Simulation summary

Task: estimate the r²SCAN+rVV10 result for RhIrAl$_{2}$ (Fm-3m).
Answer: volume 13.3 Å3/atom

Q: What does DFT (PBEsol) give for BeCd$_{2}$O$_{3}$ (Imm2) (remark: doubtful)?
A: The m$_{h}$* (harmonic average over directions) is 0.317 m0.

Q: What does vdW-DF-C09 give for MgSc2HfO6 (R3) (remark: doubtful: it includes the strain energy of another functional's geometry)?
A: The formation energy is -3.75 eV per atom.

Q: What does DFT (PBEsol) give for Sr$_{3}$Sc$_{2}$O$_{6}$ (I4/mmm)?
A: The single-crystal elastic constant C13 is 65.04 GPa, the single-crystal elastic constant C33 is 184.4 GPa, the single-crystal elastic constant C44 is 47.85 GPa, the Hill-averaged Poisson ratio is 0.297, the longitudinal sound velocity v$_{l}$ (polycrystalline) is 6.307 km/s and the transverse elastic wave velocity in the polycrystal is 3.386 km/s.

Task: estimate the PET-MAD-S 1.6 (machine-learned potential) result for BaPbTe$_{2}$ (R-3m).
Answer: single-crystal elastic constant C44 30.98 GPa, Hill-averaged Poisson ratio 0.260, longitudinal sound velocity v$_{l}$ (polycrystalline) 3.097 km/s, transverse elastic wave velocity in the polycrystal 1.764 km/s and Debye temperature Θ$_{D}$ from the average sound velocity 172.2 K

Task: estimate the MS2 result for NbAl$_{5}$ (P6$_{3}$22).
Answer: N(E) within ~0.4 eV of E$_{F}$ 0.553 states/eV per atom

Q: What does PET-OMat-S+D3(BJ) (machine-learned potential) give for SrCa2Sb2 (P-3m1)?
A: The bulk modulus B is 32 GPa.

Q: What does r2SCAN meta-GGA give for BaCu$_{2}$HfS$_{4}$ (I222) (-2.4% uniaxial strain along [100]) (remark: without LO-TO splitting)?
A: The highest Γ-point phonon frequency is 374 cm-1.